## amorphous HfO2 with 6.7 F per nm², surface Hf atom (bonded to 6 O, and to Cl of the adsorbate; 3.5 Å below the adsorbate-free surface's top heavy atom) beside reacted Si2Cl6 (split into Cl5FSi2 (with F from the slab, on Hf) and Cl (on Hf)), coverage 0.84 per nm²
r²SCAN+rVV10 results
remark: one small patch, and a learned potential made the glass; the surface is metastable, as it has a lower form; other products may be lower
min. Hf-O bond distance: 2.04 Å
largest bonded Hf–O distance: 2.37 Å
Hf(surface)-Cl(adsorbate) bond distance: 2.58 Å